Calculated properties

Q: What does rev-vdW-DF2 give for monoclinic NbWCl$_{8}$ (C2)?
A: The density of states within about 0.4 eV of the Fermi level is 0.448 states/eV per atom and the energy of mixing from WCl4 and NbCl4 in the C2/m structure is 11.76 meV/atom.